DFT results

Within r2SCAN meta-GGA, substitutional Al on Mo sites at the MoSi2(110)/TiN(111) interface (tetragonal MoSi2, Ti-terminated TiN) (substituting on the most compressed Mo site, one solute atom per 0.71 nm², matched at 4:9 surface cells, rotated by 0.1°, TiN strained by 0.9% and 0.6%) (remark: not checked against measurements; an idealized interface, with no sites tried inside the TiN) is found to have a segregation energy from a substitutional site in bulk MoSi2 (negative if bound) of -0.08 eV. Within DFT (PBEsol), Br diffusing interstitially in zircon (ZrSiO4) (path: the lowest for long-range travel along one line, charge +1) (remark: a rival form or path lies close; not checked against measurements) is found to have a migration volume (positive if pressure raises the barrier) of 3.5 Å³, a slope of the migration barrier with tensile biaxial strain in the (001) plane of -118 meV/%, a slope of the migration barrier with tensile strain under uniaxial stress along [100] (minimum over orientations) of -176 meV/% and a slope of the migration barrier with tensile strain under uniaxial stress along [100] (maximum over orientations) of 64 meV/%. Within r²SCAN ΔSCF on HSE06 geometries, an O atom (bonded to 1 C at 1.56 Å and 2 Si at 1.71 to 1.76 Å; 1.8 Å from the defect's centre; 0.8 Å into the amorphous SiO2 from the interface) at a Si dangling bond (backed by three C) (charge +1; 0.6 Å into the 4H-SiC from the interface) in a stack of SiO2 layer on the 4H-SiC(1-100) surface (remark: atoms' shifts narrowly missed their lab check; one small model of the interface) is found to have a core-level O 1s binding-energy shift (relative to the same atom without the defect) of 2.43 eV. The Ti_Si-O_i complex in 4H-silicon carbide (#186) (lowest-energy structure taken separately for each charge) was studied in HSE06 hybrid DFT (remark: not checked against measurements), where its transition level above valence band (+1/0) equals 0.13 eV, its pressure coefficient of the transition level's height above the valence band (+1/0) equals 4 meV/GPa and its pressure coefficient of the transition level's depth below the conduction band (+1/0) equals -2 meV/GPa. Within HSE06 on r²SCAN geometries, an O atom (bonded to 4 In; 2.28 Å from the defect) at an O vacancy (charge +2; the missing O was bonded to 4 In; nearest metals In at 2.1 Å, In at 2.3 Å, In at 2.5 Å, In at 2.6 Å and In at 3.3 Å) in amorphous indium zinc oxide with an atomic In:Zn ratio of 2:1 (remark: such values missed their lab check; a learned potential made the glass) is found to have a quadrupole coupling C_Q of ¹⁷O of 2.94 MHz. Within r2SCAN meta-GGA, an O atom (bonded to 1 In and 3 Ga; 3.70 Å from the defect) at interstitial H (charge -1; as H on metal; nearest metals Ga at 1.5 Å, Ga at 2.6 Å, Ga at 2.6 Å, In at 2.9 Å and Zn at 3.2 Å) in amorphous In-Ga-Zn-O (In:Ga:Zn = 1:4:1) (remark: not checked against measurements; a learned potential made the glass; usually not the lowest form at this charge; includes a lasting rearrangement of the glass; without the cell's charged background, about 0.2 eV higher per unit of positive charge; with the core hole its sign may differ) is found to have an initial-state O 1s binding-energy shift (relative to its element's mean in the defect-free film) of 0.22 eV and an initial-state O 1s binding-energy shift (relative to the same atom without the defect) of -0.09 eV. C on Si's site next to interstitial Li in alpha-quartz SiO2 (P3221) (charge 0, spin 1/2, about C1 symmetry, nucleus: Si with 4 O at 1.60 to 1.66 Å, 2.69 Å from the atom with the most spin) was studied in HSE06 hybrid DFT (remark: the isotropic part lacks core polarization), where its principal ²⁹Si hyperfine value (smallest in size) equals -11.8 MHz, its principal ²⁹Si hyperfine value (middle in size) equals -11.9 MHz and its principal ²⁹Si hyperfine value (largest in size) equals -16.9 MHz. The Ge_Al-H_i complex in wurtzite aluminum nitride (charge -1, spin 1/2, about Cs symmetry, nucleus: Al with 4 N at 1.84 to 1.91 Å, 3.3 Å from the atom with the most spin, mean of 2 alike) was studied in DD-PBE0 on HSE06 geometries (remark: this charge is never the stable one), where its quadrupole coupling eQVzz/h of ²⁷Al equals -4.98 MHz and its net spin on the atom (in its Voronoi cell) equals 0.003 electrons. A C atom (in C2H5; bonded to 3 H and C) of reacted ZnEt2 (split into C2H5Zn (on O) and C2H5 (on Zn)) on hydroxylated wz-ZnO(0001) (5.6 μ-OH nm⁻²) (adsorbed at a surface density of 0.92 × 10¹⁴ per cm²) was studied in r²SCAN ΔSCF on r²SCAN+rVV10 geometries (remark: its lab check passed, but had no case like this; the slab has an unscreened polarization field; the slab's own field lowers the top's lines by roughly 0.2 eV against the substrate's; other products may be lower), where its core-level C 1s binding energy (from the vacuum level of the adsorbate-free surface, calibrated to one measured line) equals 287.69 eV. Within ωB97M-V/SMD//B3LYP-D4, Si-Si bond cleavage in SiH2(SiH3)-SiH3 (a cluster model of silicon) by OH⁻ in aqueous solution (1 M etchant, 6 more waters treated explicitly, associative channel) (remark: this method missed its lab check) is found to have a Gibbs energy barrier at 25 °C (largest rise from the reactants or any minimum reached first) of 55.4 kJ/mol, a log10 of the Eyring rate per bond in s⁻¹ (25 °C, 1 mol/L of etchant) of 3.1 and a log10 of the second-order Eyring rate constant per bond in L mol⁻¹ s⁻¹ (25 °C, dilute limit) of 3.1. Within r²SCAN on HSE06 geometries, Li on Ga's site next to Mn on Ga's site in wurtzite GaN (P63mc) (charge -2, spin 2, about Cs symmetry, nucleus: N with 1 Mn at 1.85 Å, 2 Ga at 1.89 Å and 1 Li at 2.16 Å, 1.85 Å from the atom with the most spin) (remark: in a test radical the isotropic part was over 25% off the all-electron value) is found to have an isotropic ¹⁴N hyperfine coupling a of 0.89 MHz and an axial ¹⁴N hyperfine coupling b (A∥ = a + 2b) of -2.52 MHz. Within r²SCAN+rVV10, the reaction Si-O + H2S → Si-SH + H-O of one molecule with one Si-O bond in FSG (SiOF) with 7 at.% F (modeled as Si36F8O68) (at one 1.59 Å bond picked as typical, with the attacked Si bonded to 1 F and 3 O, and the leaving O to 2 Si at an angle of 153° to the bond, at the transition state) (remark: the glass is a bond-switching model; the attacked bond doesn't fully break) is found to have a Bader charge of the attacked Si of 3.17 e, a Bader charge of the leaving O of -1.54 e, a Bader charge of the molecule's S of -0.55 e and a Bader charge of the transferred H of 0.62 e.